LDA run on intermetallic HfTa2W3 (space group No. 164), on the lattice of TiTa2W3 finished: mean density of states in a window of roughly ±0.2 eV centred on E_F = 0.944 states/eV per atom